Calculations on the N-S pair (N_i–S_N) in wurtzite aluminium nitride (P63mc, hexagonal) (lowest formation energy configuration for each q) with DFT (r2SCAN) (remark: the pair may not be bound; not checked against measurements) yield a lowest principal value of the elastic dipole (positive if it expands the crystal) (charge +1, Fermi level at the valence band top) of 18.3 eV, a middle principal value of the elastic dipole (positive if it expands the crystal) (charge +1, Fermi level at the valence band top) of 24.9 eV and a highest principal value of the elastic dipole (positive if it expands the crystal) (charge +1, Fermi level at the valence band top) of 28.2 eV. Calculations on one He atom on free-standing monolayer 1H-MoS2 with a vacancy of one Mo and three of its S neighbours (cut from the upper face) with transition-state theory on rev-vdW-DF2 on r2SCAN+rVV10 geometries (remark: not checked against measurements; the defect has reconstructed, with an atom moved to another site; rough, by a factor of ten or more; no tunnelling) yield a log10 of the rate of crossing the barrier through the sheet in s⁻¹ (per opening, from the gas at 1 bar, 25 °C) of -26.5 and a log10 of the rate of crossing the barrier through the sheet in s⁻¹ (per opening, from the gas at 1 bar, 400 °C) of -8.0. With r2SCAN+rVV10, we obtain for a bilayer of SnSSe (Se-Sn-S from the bottom) on SnSSe (S-Sn-Se from the bottom) in AbC CaB stacking (sites lettered from the bottom, anions in capitals) (remark: not checked against measurements) an energy relative to AbC AbC stacking of 75.33 meV per unit cell and an interlayer spacing between the facing atomic planes of 3.865 Å. With transition-state theory on r2SCAN+rVV10, we obtain for the etch step *MoCl + *Cl → MoCl2(g) (the Mo is an adatom, and takes Cl from the terrace) on Mo(110) at a terrace loading of 3.6 Cl/nm² (simulation cell with a 1.12 nm² cross-section parallel to the surface) (remark: not checked against measurements; a higher saddle may lie on the way; the products lie above the transition state) a log10 of the rate constant of crossing the barrier in s⁻¹ (25 °C) of 7.1, a log10 of the rate constant of crossing the barrier in s⁻¹ (250 °C) of 9.6 and a log10 of the rate constant of crossing the barrier in s⁻¹ (600 °C) of 11.0. With harmonic transition-state theory on rev-vdW-DF2, we obtain for the formation of C* and H* from surface-bound CH on the (111) facet of Ir with preadsorbed O at an areal density of 9.7 nm⁻² (1.03 nm² of surface per periodic cell) (remark: this method missed its lab check on clean surfaces' barriers; the layer rearranges into a higher form than its reference, and a lower one may exist; the barrier may be too high, as the path starts above the reactants' lowest state; the search may have missed a lower arrangement of the layer) a log10 of the forward rate constant in s⁻¹ (200 °C) of -3.1, a log10 of the forward rate constant in s⁻¹ (300 °C) of -0.2, a log10 of the forward rate constant in s⁻¹ (400 °C) of 1.9 and a log10 of the backward rate constant in s⁻¹ (300 °C, per site at unit coverages) of 12.3. With r2SCAN on r2SCAN+rVV10 geometries, we obtain for an N atom (in C2H6N; bonded to 2 C, and to 2 W of the surface; one of 2 alike) of the adsorbed product of the step Ti(NMe2)3* → Ti(NMe2)2* + NMe2* (earlier: Ti(NMe2)4 dissociates at its bond to NMe2) on bare W(110) (coverage 0.88 per nm²) (remark: the product may have lower forms) a Bader charge of N (ground state) of -1.24 e, a Bader charge of N (with the core hole, counting its charge) of -1.20 e and an adsorbate's gain of Bader electrons with the core hole (which overstates the charge transfer) of 0.61. With HISS, we obtain for interstitial C in diamond cubic Si (Fd-3m) (net spin 0 μB at charge 0 and 1 μB at charge -1) (remark: such values missed their lab check) a relaxation energy (charge 0, from the geometry of charge -1) of 0.18 eV, a Huang Rhys factor (charge 0, from the geometry of charge -1) of 7.1, an effective phonon energy (charge 0, along the 0/-1 configuration coordinate) of 25 meV, a relaxation energy (charge -1, from the geometry of charge 0) of 0.07 eV, a Huang Rhys factor (charge -1, from the geometry of charge 0) of 3.3 and an effective phonon energy (charge -1, along the 0/-1 configuration coordinate) of 21 meV. With rev-vdW-DF2, we obtain for the band of the O-H stretch of weakly hydrogen-bonded OH bonded to Si (the lower in wavenumber of 2 such; one mode per cell) at the reacting site before the step O-H* + Ru(EtCp)(dmpd) → O-Ru(dmpd)* + EtCpH (dmpd = 2,4-dimethylpentadienyl) on alpha-cristobalite SiO2 (101) surface carrying 4.9 × 10¹⁴ single silanols/cm² (cell covering 1.6 square nanometres) (remark: not checked against measurements) an infrared intensity (per cell, field normal to the surface) of 17 km/mol. Calculations on F on N's site next to Zn on Ga's site in wurtzite GaN (P63mc) (charge +1, atom: Zn with 3 N at 1.94 to 1.95 Å and 1 F at 2.43 Å, part of the defect) with DFT (r2SCAN) yield a Bader charge of Zn (ground state) of 1.08 e. With binary-encounter-Bethe (BEB) theory on Hartree-Fock orbitals with an ωB97M-V threshold, we obtain for gaseous CF2BrI (name: bromodifluoroiodomethane) (remark: this method missed its lab check) a peak total electron-impact ionization cross section of 11.4 Å². With r2SCAN ΔSCF on r2SCAN+rVV10 geometries, we obtain for a Cl atom (in AlCl2; bonded to Al, and to Zr of the surface; accepting an H bond from O) of the adsorbed product of the step O-H* + AlCl3 → O-AlCl2* + HCl on hydroxylated monoclinic ZrO2(001) surface (7.5 bridging OH/nm²) (coverage = 0.93/nm2) (remark: not checked against measurements; the product may have lower forms) a core-level Cl 2p3/2 binding-energy shift (relative to Cl bonded to Al in gaseous AlCl3) of -2.86 eV, an initial-state part of the Cl 2p3/2 shift (relative to Cl bonded to Al in gaseous AlCl3) of -1.24 eV and a final-state (screening) part of the Cl 2p3/2 shift (relative to Cl bonded to Al in gaseous AlCl3) of -1.62 eV. With LAK with a full core hole on r2SCAN geometries, we obtain for an O atom (neighbours Ga at 1.84 Å (which has 4 O), In at 2.10 Å (6 O), In at 2.17 Å (5 O)) in amorphous ternary oxide containing indium and gallium in a mole ratio of 1 to 5 (quenched sample no. 5, free of defects, convolved with a 1 eV broadening function, energies calibrated on the observed peak of ZnO) (remark: not checked against measurements; a learned potential made the glass) a peak cross-section of the O K-edge absorption (1st of 4 peaks) of 0.83 Mb, a peak cross-section of the O K-edge absorption (2nd of 4 peaks) of 0.87 Mb, a peak cross-section of the O K-edge absorption (3rd of 4 peaks) of 0.91 Mb and a peak cross-section of the O K-edge absorption (4th of 4 peaks) of 0.41 Mb.